compound & symmetry & lab value & method & E_form [eV per atom] \\
\hline
Ag2CuF6 & P21/c & - & PBE0 & -1.4 \\
Cu2CoSiTe4 & I-42m & - & r²SCAN & -0.1 \\
MnRu3As8 & P2/m & - & r²SCAN & -0.4 \\
Sc2Ge5 & C2/m & - & r²SCAN & -0.4 \\
Cu3ZnTe4 & I-42m & - & r2SCAN+rVV10 & -0.1 \\
Fe3AsO6 & R3 & - & r2SCAN+U & -1.4 \\
ZnAl2GeSe6 & P-4 & - & r2SCAN+rVV10 & -0.8 \\
Sc3GaO4 & P-3m1 & - & r²SCAN & -3.0 \\
NiGaF5 & P21212 & - & r2SCAN+U & -2.6 \\
CuFeO2 & Pna21 & CuFeO2 (R-3m): formation enthalpy -127.3 kcal/mol, or -1.38 eV/atom (single crystal, 298 K) & HSE & -1.2 \\
Ba6Si & P-3m1 & - & r²SCAN & -0.1 \\
Sr3YFeN4 & P21/m & - & r²SCAN & -1.0 \\
CoRuO2(BO3) & P-3 & - & r2SCAN+U & -1.6 \\
W2SiO6 & R3m & - & r²SCAN & -2.3 \\
Ga3Te2 & R-3m & - & r2SCAN+rVV10 & -0.3 \\
YRh6H12 & R-3 & - & r²SCAN & -0.2 \\